Ra2Bi3SbO12 (No. 5) by DFT (PBEsol) (remark: doubtful: the cell isn't fully relaxed) → calculated band gap 1.46 eV